DFT results

We ran evGW0@r²SCAN on K₂BiIO₆ [Fm3̄m] and found that its calculated minimum direct band gap is 3.789 eV.